| crystal | symmetry | functional | result |
|---|---|---|---|
| Ca$_{3}$Cu$_{4}$Al$_{2}$ | C2/m, No. 12 | r2SCAN meta-GGA | Cu 3d orbital occupancy per atom 9.8; DOS-weighted average of E − E$_{F}$ over occupied Cu 3d states -3.22 eV; Al 3p orbital occupancy per atom 3.2; DOS-weighted average of E − E$_{F}$ over occupied Al 3p states -2.23 eV |
| CsYCuBr$_{6}$ | P1, No. 1 | r2SCAN+rVV10 | shortest Cu–Br distance 2.44 Å; shortest Y–Br distance 2.68 Å; shortest Cs–Br distance 3.64 Å |